Formula, Symmetry, Theory, Result
K₂FeMo₂O₈·2H₂O, "P1̄, No. 2", r2SCAN+U, EFG V_zz (K) 1.79 ×10²¹ V/m²; EFG asymmetry (K) 0.84; K quadrupolar coupling magnitude 2.61 MHz; highest pure quadrupole resonance frequency of potassium 1.45 MHz; EFG V_zz (Fe) 18.2 ×10²¹ V/m²; EFG asymmetry (Fe) 0.03
TaNb2In, P4/mmm, r²SCAN, EFG V_zz (Ta) 19.6 ×10²¹ V/m²; EFG asymmetry (Ta) 0.00; Ta quadrupolar coupling magnitude 1501 MHz; highest pure quadrupole resonance frequency of tantalum 322 MHz; EFG V_zz (Nb) -1.49 ×10²¹ V/m²; EFG asymmetry (Nb) 0.00
NbSrRb₅As₄, "Cc, No. 9", r2SCAN+rVV10, EFG V_zz (Sr) -6.12 ×10²¹ V/m²; EFG asymmetry (Sr) 0.67; Sr quadrupolar coupling magnitude 45.1 MHz; highest pure quadrupole resonance frequency of strontium 7.24 MHz; EFG V_zz (Nb) 1.39 ×10²¹ V/m²; EFG asymmetry (Nb) 0.87
Na4SrSb2, R-3m, r2SCAN+rVV10, EFG V_zz (Sr) 0.97 ×10²¹ V/m²; EFG asymmetry (Sr) 0.00; Sr quadrupolar coupling magnitude 7.16 MHz; highest pure quadrupole resonance frequency of strontium 1.19 MHz; EFG V_zz (Sb) 2.05 ×10²¹ V/m²; EFG asymmetry (Sb) 0.00
CrSrKBr₆, "P3̄1c, No. 163", r2SCAN+U+rVV10, EFG V_zz (K) 0.018 ×10²¹ V/m²; EFG asymmetry (K) 0.00; K quadrupolar coupling magnitude 0.026 MHz; highest pure quadrupole resonance frequency of potassium 0.013 MHz; EFG V_zz (Sr) 3.63 ×10²¹ V/m²; EFG asymmetry (Sr) 0.00
NiNb₂Te₂Se₄, "C2/m, No. 12", r2SCAN+rVV10, EFG V_zz (Ni) -7.78 ×10²¹ V/m²; EFG asymmetry (Ni) 0.17; Ni quadrupolar coupling magnitude 30.5 MHz; highest pure quadrupole resonance frequency of nickel 15.3 MHz; EFG V_zz (Nb) 2.83 ×10²¹ V/m²; EFG asymmetry (Nb) 0.89
In₃IrCa₃Ge₂, "P6̄2m, No. 189", r²SCAN, EFG V_zz (Ca) 0.75 ×10²¹ V/m²; EFG asymmetry (Ca) 0.18; Ca quadrupolar coupling magnitude 0.735 MHz; highest pure quadrupole resonance frequency of calcium 0.157 MHz; EFG V_zz (In) -9.95 ×10²¹ V/m²; EFG asymmetry (In) 0.49
Ru3Rh, Pmm2, r²SCAN, EFG V_zz (Rh) 0.84 ×10²¹ V/m²; EFG asymmetry (Rh) 0.21
Al₄RhMg₂Ge₂, "I4/mmm, No. 139", r²SCAN, EFG V_zz (Al) -2.99 ×10²¹ V/m²; EFG asymmetry (Al) 0.74; Al quadrupolar coupling magnitude 10.6 MHz; highest pure quadrupole resonance frequency of aluminum 2.93 MHz; EFG V_zz (Ge) -3.95 ×10²¹ V/m²; EFG asymmetry (Ge) 0.00
C₁₈H₃₂CdN₆O₈, "C2, No. 5", r2SCAN+rVV10, EFG V_zz (Cd) -9.85 ×10²¹ V/m²; EFG asymmetry (Cd) 0.50
CsTlCO3, C2/m, r²SCAN, EFG V_zz (C) 2.94 ×10²¹ V/m²; EFG asymmetry (C) 0.26
CsRuCl6, R-3m, r2SCAN+rVV10, EFG V_zz (Cs) -2.43 ×10²¹ V/m²; EFG asymmetry (Cs) 0.00; Cs quadrupolar coupling magnitude 0.201 MHz; highest pure quadrupole resonance frequency of cesium 0.043 MHz; EFG V_zz (Ru) 0.85 ×10²¹ V/m²; EFG asymmetry (Ru) 0.00
BaPd2Sn2, C2/m, r²SCAN, EFG V_zz (Ba) -8.19 ×10²¹ V/m²; EFG asymmetry (Ba) 0.39; Ba quadrupolar coupling magnitude 46.7 MHz; highest pure quadrupole resonance frequency of barium 23.9 MHz; EFG V_zz (Pd) 6.04 ×10²¹ V/m²; EFG asymmetry (Pd) 0.55
SrSiF₆, "R3̄, No. 148", r²SCAN, EFG V_zz (Si) -0.121 ×10²¹ V/m²; EFG asymmetry (Si) 0.00; EFG V_zz (Sr) 0.26 ×10²¹ V/m²; EFG asymmetry (Sr) 0.00; Sr quadrupolar coupling magnitude 1.89 MHz; highest pure quadrupole resonance frequency of strontium 0.315 MHz
YLi₂AtO₆, "R3̄, No. 148", r²SCAN, EFG V_zz (Li) 0.172 ×10²¹ V/m²; EFG asymmetry (Li) 0.00; Li quadrupolar coupling magnitude 0.167 MHz; highest pure quadrupole resonance frequency of lithium 0.083 MHz; EFG V_zz (Y) -7.48 ×10²¹ V/m²; EFG asymmetry (Y) 0.00
Ru₂Ca₂C₃, "P2₁/c, No. 14", r²SCAN, EFG V_zz (Ca) 3.38 ×10²¹ V/m²; EFG asymmetry (Ca) 0.93; Ca quadrupolar coupling magnitude 3.34 MHz; highest pure quadrupole resonance frequency of calcium 0.649 MHz; EFG V_zz (Ru) 8.12 ×10²¹ V/m²; EFG asymmetry (Ru) 0.55
Ga₂Zn₃Sr₃, "Cmcm, No. 63", r²SCAN, EFG V_zz (Ga) 3.83 ×10²¹ V/m²; EFG asymmetry (Ga) 0.83; Ga quadrupolar coupling magnitude 15.8 MHz; highest pure quadrupole resonance frequency of gallium 8.78 MHz
CuPtLaGe₂, "I4̄m2, No. 119", r²SCAN, EFG V_zz (La) -1.29 ×10²¹ V/m²; EFG asymmetry (La) 0.00; La quadrupolar coupling magnitude 6.43 MHz; highest pure quadrupole resonance frequency of lanthanum 1.38 MHz; EFG V_zz (Cu) 0.23 ×10²¹ V/m²; EFG asymmetry (Cu) 0.00
RbAgRuBr6, C2, r2SCAN+rVV10, EFG V_zz (Rb) -2.19 ×10²¹ V/m²; EFG asymmetry (Rb) 0.59; Rb quadrupolar coupling magnitude 7.07 MHz; highest pure quadrupole resonance frequency of rubidium 3.73 MHz; EFG V_zz (Ag) -3.35 ×10²¹ V/m²; EFG asymmetry (Ag) 0.03
FrCdCmSe3, Cmcm, r2SCAN+rVV10, EFG V_zz (Fr) 12.5 ×10²¹ V/m²; EFG asymmetry (Fr) 0.09; EFG V_zz (Cd) -7.35 ×10²¹ V/m²; EFG asymmetry (Cd) 0.02
AlIn₂MgSr, "I4̄m2, No. 119", r²SCAN, EFG V_zz (Sr) 2.15 ×10²¹ V/m²; EFG asymmetry (Sr) 0.00; Sr quadrupolar coupling magnitude 15.8 MHz; highest pure quadrupole resonance frequency of strontium 2.64 MHz; EFG V_zz (Mg) -1.07 ×10²¹ V/m²; EFG asymmetry (Mg) 0.00
Rh₃Ca₂Si₅, "C2/c, No. 15", r²SCAN, EFG V_zz (Ca) 1.04 ×10²¹ V/m²; EFG asymmetry (Ca) 0.50; Ca quadrupolar coupling magnitude 1.03 MHz; highest pure quadrupole resonance frequency of calcium 0.214 MHz
SnGaYBr₆, "P4₂nm, No. 102", r2SCAN+rVV10, EFG V_zz (Y) 1.74 ×10²¹ V/m²; EFG asymmetry (Y) 0.22; EFG V_zz (Ga) 0.71 ×10²¹ V/m²; EFG asymmetry (Ga) 0.97; Ga quadrupolar coupling magnitude 2.93 MHz; highest pure quadrupole resonance frequency of gallium 1.68 MHz
Ag₂PdMg₈, "C2/m, No. 12", r²SCAN, EFG V_zz (Pd) 1.70 ×10²¹ V/m²; EFG asymmetry (Pd) 0.93; Pd quadrupolar coupling magnitude 27.1 MHz; highest pure quadrupole resonance frequency of palladium 7.25 MHz; EFG V_zz (Ag) 3.02 ×10²¹ V/m²; EFG asymmetry (Ag) 0.40